| compound | space group | system | functional | remark | γ_surf [J/m2] |
|---|---|---|---|---|---|
| TaV5C4 | C2/m | (100) surface | r²SCAN | - | 2.10 |
| trigonal ZnTc2Zr3 | P-3m1 | (10-12) surface | r²SCAN | - | 2.11 |
| tetragonal Si2BP | I-42d | (111) surface | r²SCAN | may be polar | 1.86 |
| stannite SnZnAg2S4 | - | (001) surface | r2SCAN+rVV10 | may be polar | 1.29 |
| ilmenite AgSbO3 | R-3 | (0001) surface | r²SCAN | - | 0.29 |
| RuSn | P213 | (110) surface | r²SCAN | - | 1.50 |
| orthorhombic Ga8Ni3Y3 | Immm | (011) surface, spin-unpolarized | GGA-PBEsol | - | 1.44 |
| cubic Mg4Ag3F12 | Im-3 | (310) surface | r²SCAN | - | 0.66 |